First-principles data

formula, space group, theory, remark, Arrhenius activation energy at 300 °C of the net-transport (not tracer) diffusivity of Rh [eV], log10 of the net-transport (not tracer) diffusivity of Rh in cm²/s at 100 °C, log10 of the net-transport (not tracer) diffusivity of Rh in cm²/s at 300 °C, log10 of the net-transport (not tracer) diffusivity of Rh in cm²/s at 400 °C
Rh, Fm-3m, PBEsol + transition-state theory with r2SCAN vibrations, "the same calculation in r2SCAN missed its lab check on diffusion in compounds, but not in pure metals", 4.08, -54.8, -35.6, -30.3